FePt₅Cu₂ [I4/mmm] / DFT-HSE06 / calculated band gap 0.00 eV